According to r2SCAN, an O atom (bonded to 2 Ga and 2 Zn; 3.25 Å from the defect) at an O vacancy holding one H (charge -1; as H on metal; the missing O was bonded to 1 In, 1 Ga and 1 Zn; nearest metals Ga at 1.6 Å, Zn at 1.7 Å, In at 2.5 Å, Zn at 3.2 Å and Ga at 3.2 Å) in amorphous In-Ga-Zn oxide (In:Ga:Zn = 1:2:1) (remark: not checked against measurements; a learned potential made the glass; metals trap two of the electrons, and in HSE06 such forms are almost never as stable as charge +1; without the cell's charged background, about 0.2 eV higher per unit of positive charge; with the core hole its sign may differ) has a ΔE_B(O 1s, initial state) with respect to the pristine-film O average of 0.20 eV and an initial-state oxygen 1s core-electron binding energy minus that of the same atom without the defect of -0.37 eV.

At the r2SCAN level, an O atom (bonded to 3 In; to 3 In and 1 Ga without the defect; 2.68 Å from the defect) at an O vacancy (charge +2; the missing O was bonded to 4 In; nearest metals In at 2.2 Å, In at 2.6 Å, In at 2.7 Å, In at 3.1 Å and In at 3.6 Å) in amorphous In-Ga-Zn-O (In:Ga:Zn = 3:1:1) (remark: not checked against measurements; a learned potential made the glass; without the cell's charged background, about 0.2 eV higher per unit of positive charge; with the core hole its sign may differ) shows a ΔE_B(O 1s, initial state) with respect to the pristine-film O average of 0.19 eV and an initial-state oxygen 1s core-electron binding energy minus that of the same atom without the defect of 0.04 eV.

According to r2SCAN, an O atom (bonded to 3 Ga; 3.50 Å from the defect) at interstitial H (charge -1; as a hydroxyl; nearest metals Ga at 2.4 Å, Ga at 2.5 Å, Ga at 2.7 Å, Ga at 2.9 Å and Ga at 3.2 Å) in a-Ga₂O₃ (remark: not checked against measurements; a learned potential made the glass; metals trap two of the electrons; includes a lasting rearrangement of the glass; without the cell's charged background, about 0.2 eV higher per unit of positive charge; with the core hole its sign may differ) has a ΔE_B(O 1s, initial state) with respect to the pristine-film O average of 0.28 eV and an initial-state oxygen 1s core-electron binding energy minus that of the same atom without the defect of -0.09 eV.

According to r2SCAN, an O atom (bonded to 2 In and 1 Ga; 3.32 Å from the defect) at interstitial H (charge -1; as H on metal; nearest metals In at 1.8 Å, In at 2.3 Å, Ga at 2.5 Å, In at 3.2 Å and Ga at 3.5 Å) in a-In-Ga-O (cation ratio In:Ga = 2:1) (remark: not checked against measurements; a learned potential made the glass; usually not the lowest form at this charge; without the cell's charged background, about 0.2 eV higher per unit of positive charge; with the core hole its sign may differ) has a ΔE_B(O 1s, initial state) with respect to the pristine-film O average of -0.65 eV and an initial-state oxygen 1s core-electron binding energy minus that of the same atom without the defect of -0.09 eV.

According to r2SCAN, an O atom (bonded to 1 Ga and 2 Zn; 2.95 Å from the defect) at interstitial H (charge -1; as H on metal; nearest metals Ga at 1.6 Å, Ga at 2.0 Å, Ga at 2.9 Å, In at 3.0 Å and Zn at 3.3 Å) in amorphous In-Ga-Zn-O (In:Ga:Zn = 1:3:6) (remark: not checked against measurements; a learned potential made the glass; usually not the lowest form at this charge; without the cell's charged background, about 0.2 eV higher per unit of positive charge; with the core hole its sign may differ) has a ΔE_B(O 1s, initial state) with respect to the pristine-film O average of -0.55 eV and an initial-state oxygen 1s core-electron binding energy minus that of the same atom without the defect of -0.30 eV.

According to r2SCAN, an O atom (bonded to 3 Ga; 3.61 Å from the defect) at interstitial H (charge -1; as a hydroxyl; nearest metals Ga at 2.4 Å, Ga at 2.5 Å, Ga at 2.8 Å, Ga at 3.0 Å and Ga at 3.2 Å) in a-Ga-Zn-O (cation ratio Ga:Zn = 5:1) (remark: not checked against measurements; a learned potential made the glass; metals trap two of the electrons; includes a lasting rearrangement of the glass; without the cell's charged background, about 0.2 eV higher per unit of positive charge; with the core hole its sign may differ) has a ΔE_B(O 1s, initial state) with respect to the pristine-film O average of -0.21 eV and an initial-state oxygen 1s core-electron binding energy minus that of the same atom without the defect of -0.07 eV.

According to r2SCAN, an O atom (bonded to 3 In and 1 Zn; 3.46 Å from the defect) at interstitial H (charge -1; as a hydroxyl; nearest metals Zn at 2.4 Å, In at 2.5 Å, Zn at 2.8 Å, Zn at 2.8 Å and Zn at 2.9 Å) in a-In-Zn-O (cation ratio In:Zn = 2:1) (remark: not checked against measurements; a learned potential made the glass; it may ionize in a larger cell; metals trap two of the electrons, and in HSE06 such forms are almost never as stable as charge +1; includes a lasting rearrangement of the glass; without the cell's charged background, about 0.2 eV higher per unit of positive charge; with the core hole its sign may differ) has a ΔE_B(O 1s, initial state) with respect to the pristine-film O average of -0.48 eV and an initial-state oxygen 1s core-electron binding energy minus that of the same atom without the defect of -0.33 eV.

At the r2SCAN level, an O atom (bonded to 2 Ga and 1 Zn; to 1 Ga and 2 Zn without the defect; 2.75 Å from the defect) at an O vacancy holding one H (charge +1; as H on metal; the missing O was bonded to 2 Ga and 1 Zn; nearest metals Zn at 1.9 Å, Ga at 2.0 Å, Ga at 2.4 Å, Zn at 3.2 Å and Ga at 3.3 Å) in a-Ga-Zn-O (cation ratio Ga:Zn = 1:2) (remark: not checked against measurements; a learned potential made the glass; without the cell's charged background, about 0.2 eV higher per unit of positive charge; with the core hole its sign may differ) shows a ΔE_B(O 1s, initial state) with respect to the pristine-film O average of 0.16 eV and an initial-state oxygen 1s core-electron binding energy minus that of the same atom without the defect of 0.20 eV.

At the r2SCAN level, an O atom (neighbours Ga at 1.84 Å (which has 4 O), Ga at 1.86 Å (4 O), Ga at 1.89 Å (5 O)) in amorphous Ga-Zn oxide (Ga:Zn = 2:1) (defect-free, quenched sample 3) (remark: not checked against measurements; a learned potential made the glass) shows a ΔE_B(O 1s, initial state) with respect to the pristine-film O average of 0.25 eV.

According to r2SCAN, an O atom (bonded to 2 In and 1 Ga; 3.37 Å from the defect) at an O vacancy with one H 2.0 Å away (charge -1; as H on metal; the missing O was bonded to 3 In and 1 Ga; the metals nearest to the vacant site are Ga at 1.8 Å, In at 1.8 Å, In at 2.2 Å, In at 2.4 Å and Ga at 3.8 Å) in amorphous In-Ga-Zn-O (In:Ga:Zn = 3:2:1) (remark: not checked against measurements; a learned potential made the glass; it may ionize in a larger cell; metals trap two of the electrons, and in HSE06 such forms are almost never as stable as charge +1; without the cell's charged background, about 0.2 eV higher per unit of positive charge; with the core hole its sign may differ) has a ΔE_B(O 1s, initial state) with respect to the pristine-film O average of 0.34 eV and an initial-state oxygen 1s core-electron binding energy minus that of the same atom without the defect of -0.12 eV.

According to r2SCAN, an O atom (bonded to 1 Ga and 2 Zn; 2.75 Å from the defect) at an O vacancy holding one H (charge +1; as H on metal; the missing O was bonded to 1 Ga and 3 Zn; nearest metals Ga at 1.7 Å, Zn at 2.0 Å, Zn at 2.3 Å, Zn at 2.4 Å and Zn at 3.4 Å) in amorphous Ga-Zn oxide (Ga:Zn = 1:5) (remark: not checked against measurements; a learned potential made the glass; without the cell's charged background, about 0.2 eV higher per unit of positive charge; with the core hole its sign may differ) has a ΔE_B(O 1s, initial state) with respect to the pristine-film O average of 0.01 eV and an initial-state oxygen 1s core-electron binding energy minus that of the same atom without the defect of 0.21 eV.

At the r2SCAN level, an O atom (bonded to 3 In; 3.29 Å from the defect) at interstitial H (charge -1; as H on metal; nearest metals In at 1.9 Å, In at 2.0 Å, In at 2.8 Å, In at 3.3 Å and In at 3.6 Å) in a-In₂O₃ (remark: not checked against measurements; a learned potential made the glass; usually not the lowest form at this charge; without the cell's charged background, about 0.2 eV higher per unit of positive charge; with the core hole its sign may differ) shows a ΔE_B(O 1s, initial state) with respect to the pristine-film O average of -0.15 eV and an initial-state oxygen 1s core-electron binding energy minus that of the same atom without the defect of -0.14 eV.